crystal; space group; system; functional; average outward relaxation of the first-neighbor shell around the defect [angstrom]; largest displacement magnitude among host-lattice atoms [angstrom]
Ti3HfCN3; P4/mmm; neutral Hf vacancy, 32-atom cell; DFT (PBE); 0.002; 0.130